DFT results

When a nearest-neighbor F_O–C_O pair in β-gallia (charge -1, on the O site with 4 Ga at 1.87 to 2.07 Å and the O site with 3 Ga at 1.84 to 1.94 Å, atom: C with 4 Ga at 1.89 to 1.94 Å, part of the defect) is calculated with r²SCAN, the ground-state Bader charge of C is -1.50 e.

We ran r2SCAN on r2SCAN+rVV10 geometries on a C atom (in C8H11O2Si; bonded to 2 C and Si) of the adsorbed product of the step O-H* + SiPh(OMe)3 → O-SiPh(OMe)2* + MeOH on hydroxylated α-Al2O3(0001) (15.3 bridging OH/nm²) (surface coverage 0.73 nm⁻²) (remark: the product may have lower forms) and found that its ground-state Bader charge of C is -0.58 e, its Bader charge on C in the core-hole state, including the charge of the hole is -1.47 e and its Bader electrons gained by the adsorbate upon core-hole creation (overestimates the charge transfer) is 0.11.

When a C atom (bonded to 3 H and C) of intact adsorbed acetic acid on clean TiN(100) slab (surface coverage 0.86 nm⁻²) is calculated with r2SCAN on r2SCAN+rVV10 geometries, the ground-state Bader charge of C is 0.04 e.

We ran r2SCAN on r2SCAN+rVV10 geometries on a C atom (in a molecule with no bond to the surface; bonded to 2 H, C and S) of intact adsorbed HexSH on amorphous SiO2 with 4.1 OH per nm² (coverage 0.69 per nm²) (remark: one small patch, and a learned potential made the glass; the surface is metastable, as it has a lower form) and found that its ground-state Bader charge of C is -0.10 e, its Bader charge on C in the core-hole state, including the charge of the hole is -1.07 e and its Bader electrons gained by the adsorbate upon core-hole creation (overestimates the charge transfer) is 0.09.

We ran r2SCAN on r2SCAN+rVV10 geometries on a C atom (in C8H13Pt; bonded to 3 C and Pt) of the adsorbed product of the step Pt(MeCp)Me3 → Pt(MeCp)Me2* + Me* on (2×2)-O/Ru(0001) (0.25 ML, hcp hollow) (surface coverage 0.99 nm⁻²) (remark: the product may have lower forms) and found that its ground-state Bader charge of C is -0.08 e, its Bader charge on C in the core-hole state, including the charge of the hole is -1.21 e and its Bader electrons gained by the adsorbate upon core-hole creation (overestimates the charge transfer) is 0.75.

When a C atom (bonded to 3 H and Al; one of 2 alike) of intact adsorbed AlMe2(OiPr) on uncovered (111) face of CoSi2 with a terminal silicon–cobalt–silicon trilayer (surface coverage 0.91 nm⁻²) is calculated with r2SCAN on r2SCAN+rVV10 geometries (remark: at best metastable, as a reacted form is lower), the ground-state Bader charge of C is -0.74 e, the Bader charge on C in the core-hole state, including the charge of the hole is -1.36 e and the Bader electrons gained by the adsorbate upon core-hole creation (overestimates the charge transfer) is 0.37.

When a C atom (in C6H13S; bonded to 2 H and 2 C; one of 4 alike) of reacted HexSH (split into C6H13S (on Mo) and H (on Mo)) on bare Mo(110) (coverage 0.89 per nm²) is calculated with r2SCAN on r2SCAN+rVV10 geometries (remark: other products may be lower), the ground-state Bader charge of C is 0.06 e, the Bader charge on C in the core-hole state, including the charge of the hole is -1.09 e, the Bader electrons gained by the adsorbate upon core-hole creation (overestimates the charge transfer) is 0.40 and the range of initial-state C 1s core-level shifts among like atoms (max − min) is 0.43 eV.

When a C atom (in C4H10AlO; bonded to H, O and 2 C) of reacted AlMe2(OiPr) (split into C4H10AlO (on Ir and O) and CH3 (on O)) on Ir(111) slab with a p(2×2) array of O adatoms in threefold fcc positions (¼ monolayer) (surface coverage 0.98 nm⁻²) is calculated with r2SCAN on r2SCAN+rVV10 geometries (remark: other products may be lower), the ground-state Bader charge of C is 0.52 e, the Bader charge on C in the core-hole state, including the charge of the hole is -0.57 e and the Bader electrons gained by the adsorbate upon core-hole creation (overestimates the charge transfer) is 0.43.

We ran r2SCAN on r2SCAN+rVV10 geometries on a C atom (in CH3; bonded to 3 H, and to N of the surface) of reacted CH2 (turned into CH3 (with H from the slab, on N)) on β-Si3N4(0001) surface with 6.0 NH2 and 6.0 NH groups per nm² (surface coverage 0.67 nm⁻²) (remark: other products may be lower) and found that its ground-state Bader charge of C is 0.43 e, its Bader charge on C in the core-hole state, including the charge of the hole is -0.75 e and its Bader electrons gained by the adsorbate upon core-hole creation (overestimates the charge transfer) is 0.67.

When a C atom (bonded to H and 2 C; one of 5 alike) of intact adsorbed aniline on clean MgO(100) slab (surface coverage 0.71 nm⁻²) is calculated with r2SCAN on r2SCAN+rVV10 geometries, the ground-state Bader charge of C is 0.04 e, the Bader charge on C in the core-hole state, including the charge of the hole is -1.28 e, the Bader electrons gained by the adsorbate upon core-hole creation (overestimates the charge transfer) is 0.12 and the range of initial-state C 1s core-level shifts among like atoms (max − min) is 0.29 eV.

We ran r2SCAN on r2SCAN+rVV10 geometries on a C atom (in C2H5; bonded to 3 H and C, and to Ru of the surface; one of 2 alike) of reacted GaEt3 (split into C2H5Ga (on Al and Ru) and 2 × C2H5 (on Ru)) on clean RuAl(110) slab (surface coverage 1.00 nm⁻²) (remark: other products may be lower) and found that its ground-state Bader charge of C is -0.07 e, its Bader charge on C in the core-hole state, including the charge of the hole is -1.09 e and its Bader electrons gained by the adsorbate upon core-hole creation (overestimates the charge transfer) is 0.67.

When a C atom (bonded to 3 H and C; C-C 1.53 Å; one of 2 alike) of gaseous 1,3-diisopropyltriazene (Htriaz) (free molecule) is calculated with r2SCAN on r2SCAN+rVV10 geometries, the ground-state Bader charge of C is 0.00 e, the Bader charge on C in the core-hole state, including the charge of the hole is -1.11 e and the range of initial-state C 1s core-level shifts among like atoms (max − min) is 0.13 eV.

When a C atom (bonded to 3 H and O; one of 4 alike) of intact adsorbed Hf(OMe)4 on dimerized Si(100) (2×1) fully covered by OH/H pairs, one per dimer, with the OH groups in line along one side of the row (surface coverage 0.85 nm⁻²) is calculated with r2SCAN on r2SCAN+rVV10 geometries, the ground-state Bader charge of C is 0.52 e, the Bader charge on C in the core-hole state, including the charge of the hole is -0.57 e, the Bader electrons gained by the adsorbate upon core-hole creation (overestimates the charge transfer) is 0.08 and the range of initial-state C 1s core-level shifts among like atoms (max − min) is 0.39 eV.

When a C atom (bonded to 2 H and 2 C) of gaseous cyclopentadiene (CpH) (isolated molecule) is calculated with r2SCAN on r2SCAN+rVV10 geometries, the ground-state Bader charge of C is 0.04 e and the Bader charge on C in the core-hole state, including the charge of the hole is -1.12 e.

We ran r2SCAN on r2SCAN+rVV10 geometries on a C atom (bonded to 3 H and N; one of 3 alike) of intact adsorbed Hf(NEtMe)4 on hydroxylated (-111) surface of monoclinic HfO2 with 2.3 terminal and 2.3 bridging OH groups per nm² (surface coverage 0.76 nm⁻²) and found that its ground-state Bader charge of C is 0.40 e, its Bader charge on C in the core-hole state, including the charge of the hole is -0.75 e, its Bader electrons gained by the adsorbate upon core-hole creation (overestimates the charge transfer) is 0.17 and its range of initial-state C 1s core-level shifts among like atoms (max − min) is 0.30 eV.

When a C atom (bonded to H and 2 C, and to In of the surface) of intact adsorbed MgCp2 on OH-terminated amorphous InGaZnO4 (6.9 OH nm⁻²) (surface coverage 0.86 nm⁻²) is calculated with r2SCAN on r2SCAN+rVV10 geometries (remark: one small patch, and a learned potential made the glass; the surface is metastable, as it has a lower form; partly dissociated, with a bond stretched by over 18%; a bond of the surface opens), the ground-state Bader charge of C is -0.29 e, the Bader charge on C in the core-hole state, including the charge of the hole is -1.27 e and the Bader electrons gained by the adsorbate upon core-hole creation (overestimates the charge transfer) is 0.28.

When a C atom (in C10H10Ru; bonded to 2 C and Ru, and to Si of the surface) of reacted RuCp2 (rearranged) on clean NiSi(010) (Pnma setting, b the shortest axis) (surface coverage 0.89 nm⁻²) is calculated with r2SCAN on r2SCAN+rVV10 geometries (remark: the thin slab distorts; the surface is metastable, as it has a lower form; other products may be lower), the ground-state Bader charge of C is -0.67 e, the Bader charge on C in the core-hole state, including the charge of the hole is -1.39 e and the Bader electrons gained by the adsorbate upon core-hole creation (overestimates the charge transfer) is 0.72.

When a C atom (bonded to 2 H, O and C) of intact adsorbed EtOH on bare cubic TaN(100), distorted (coverage 0.65 per nm²) is calculated with r2SCAN on r2SCAN+rVV10 geometries (remark: the thin slab distorts; the surface is metastable, as it has a lower form; the hole is probably overscreened in this small cell), the Bader charge on C in the core-hole state, including the charge of the hole is -0.62 e and the Bader electrons gained by the adsorbate upon core-hole creation (overestimates the charge transfer) is 0.49.

When a C atom (bonded to 3 H and I) of gaseous iodomethane (CH3I) (free molecule) is calculated with r2SCAN on r2SCAN+rVV10 geometries, the ground-state Bader charge of C is -0.22 e and the Bader charge on C in the core-hole state, including the charge of the hole is -1.13 e.

When a C atom (bonded to 3 F and C; C-F 1.33 to 1.39 Å, C-C 1.50 Å) of intact adsorbed hexafluoroacetylacetone (enol) on clean W(110) surface (surface coverage 0.88 nm⁻²) is calculated with r2SCAN on r2SCAN+rVV10 geometries, the ground-state Bader charge of C is 1.78 e, the Bader charge on C in the core-hole state, including the charge of the hole is 0.78 e and the Bader electrons gained by the adsorbate upon core-hole creation (overestimates the charge transfer) is 0.72.

We ran r2SCAN on r2SCAN+rVV10 geometries on a C atom (bonded to 3 H and N; one of 4 alike) of intact adsorbed SiMe2(NMe2)2 on clean Cu(111) surface (surface coverage 1.14 nm⁻²) and found that its ground-state Bader charge of C is 0.25 e.

We ran r2SCAN on r2SCAN+rVV10 geometries on a C atom (in C2H6NSn; bonded to 3 H and N) of reacted Sn(NMe2)4 (split into C2H6NSn (on Si and Ti), 2 × C2H6N (on Ti) and C2H6N (on Si)) on clean C54-TiSi2(001) slab (surface coverage 0.64 nm⁻²) (remark: the thin slab distorts; the surface is metastable, as it has a lower form; other products may be lower; the hole is probably overscreened in this small cell; a charge-transfer final state, so the main line may lie higher) and found that its Bader charge on C in the core-hole state, including the charge of the hole is -0.73 e and its Bader electrons gained by the adsorbate upon core-hole creation (overestimates the charge transfer) is 0.63.

We ran r2SCAN on r2SCAN+rVV10 geometries on a C atom (bonded to 3 H and C) of gaseous N,N-dimethylpropylamine (NMe2Pr) (free molecule) and found that its ground-state Bader charge of C is 0.00 e and its Bader charge on C in the core-hole state, including the charge of the hole is -1.09 e.